Within PET-OMat-S (machine-learned potential), MnFe₄Pd₂Ni in P4/mmm, #123 (-1.2% uniaxial strain along [100]) is found to have a volume of 12.4 Å3/atom. Zr₂GeC MAX phase was studied in DFT-r2SCAN, where its volume equals 16.6 Å3/atom. Sc₃Au₂Ga₄ in C2/m, #12 was studied in SevenNet-0 (machine-learned potential), where its volume equals 18.4 Å3/atom. Within DFT-HSE06, SrCaIrPtSn₄ in Amm2, #38 (+1% biaxial strain in the (001) plane) is found to have a volume of 23.7 Å3/atom. Within DFT-r2SCAN, HfNi₆Ge₆ in P6/mmm, #191 (-1.5% biaxial strain in the (0001) plane) is found to have a volume of 12.9 Å3/atom. Within r²SCAN+rVV10, K₂NiPbO₄ in P2/m, #10 (spins ferromagnetic) is found to have a volume of 13.8 Å3/atom. Cr3Fe5 in Cmmm was studied in DFT (LDA) (remark: doubtful), where its volume equals 10.1 Å3/atom. Hf₂Cr in C2/m, #12 was studied in PET-OMat-S (machine-learned potential), where its volume equals 18.4 Å3/atom.